DFT results

Within DD-r2SCAN, a substitutional rhenium impurity at the hafnium site in monoclinic hafnia (M_tot = 0 μ_B at q = -3, M_tot = 1 μ_B at q = -4, metastable state at q = -3) (remark: one charge is never the lowest (negative U); a lower electronic state was found; such barriers missed their lab check, and real ones can be far lower) is found to have a classical electron capture barrier at charge -3 from the configuration coordinate diagram of 0.16 eV and a Marcus electron-capture barrier, q = -3 of 0.16 eV.